Within N12, C12H8Br2AgN4 (P-1) (remark: doubtful: a missing or small moment may come from starting with too little spin, or none) is found to have a mean density of states in a window of roughly ±0.4 eV centred on EF of 0.104 states/eV per atom.
FeCuSi (Cmcm) (at 8 GPa) was studied in HSE06 hybrid DFT, where its mean density of states in a window of roughly ±0.4 eV centred on EF equals 0.234 states/eV per atom and its maximum local spin moment equals 2.567 Bohr magnetons.